Computed values

formula & case & method & remark & emission FWHM at 0 K for hole capture in charge state +2 [eV] \\
\hline
m-hafnium oxide & oxygen vacancy defect complexed with a fluorine atom occupying an oxygen lattice site, on O bonded to 3 Hf at 2.08 Å on average and O bonded to 3 Hf at 2.08 Å on average, magnetization 0 μB per cell at charge +3 and 1 μB per cell at charge +2 & r2SCAN & the pair isn't bound at some charges; the host also self-traps holes; such values missed their lab check & 0.50 \\